Compound; Symmetry; System; Method; Remark; Result
InTeSe3; #11; hole transport; r2SCAN + spin-orbit coupling; The undoped crystal's own electrons and holes change the coefficient by 10 μV/K or more up to 10²¹ per cm³ at 300 K, up to 10²¹ at 600 K and up to 10²¹ at 900 K, and the second set's often at heavier doping and lower temperature too. Those values hang on the overlap, and on giving electrons and holes the same relaxation time. r2SCAN can close a real gap. HSE06 gives these bands no gap; "highest power factor over relaxation time (600 K) 6.7 ×10¹⁰ W/(m K² s); highest power factor over relaxation time (900 K) 9.0 ×10¹⁰ W/(m K² s)"
Ca5Ge2N6; #15; n-type conduction; r2SCAN + spin-orbit coupling; -; "highest power factor over relaxation time (600 K) 8.8 ×10¹⁰ W/(m K² s); highest power factor over relaxation time (900 K) 18 ×10¹⁰ W/(m K² s)"
Bi2SiO5; #15; hole transport; r2SCAN + spin-orbit coupling; The holes are so heavy that they may hop rather than move in bands, which the calculation assumes; "highest power factor over relaxation time (300 K) 12 ×10¹⁰ W/(m K² s); highest power factor over relaxation time (600 K) 16 ×10¹⁰ W/(m K² s); highest power factor over relaxation time (900 K) 16 ×10¹⁰ W/(m K² s)"
Ba4P2O; Cmce; electrons; HSE06 + spin-orbit coupling; -; highest power factor over relaxation time (900 K) 17 ×10¹⁰ W/(m K² s)
K(HF)(H2PO4); #14; hole transport; HSE06 + spin-orbit coupling; The holes are so heavy that they may hop rather than move in bands, which the calculation assumes; highest power factor over relaxation time (900 K) 2.6 ×10¹⁰ W/(m K² s)
LaO(NO3); #54; hole transport; HSE06 + spin-orbit coupling; -; "highest power factor over relaxation time (300 K) 22 ×10¹⁰ W/(m K² s); highest power factor over relaxation time (600 K) 27 ×10¹⁰ W/(m K² s); highest power factor over relaxation time (900 K) 27 ×10¹⁰ W/(m K² s)"
Rb4CaBr6; #167; hole transport; HSE06 + spin-orbit coupling; The holes are so heavy that they may hop rather than move in bands, which the calculation assumes; "highest power factor over relaxation time (300 K) 2.6 ×10¹⁰ W/(m K² s); highest power factor over relaxation time (600 K) 3.4 ×10¹⁰ W/(m K² s); highest power factor over relaxation time (900 K) 3.9 ×10¹⁰ W/(m K² s)"
YCuS2; #19; n-type conduction; HSE06 + spin-orbit coupling; -; highest power factor over relaxation time (900 K) 49 ×10¹⁰ W/(m K² s)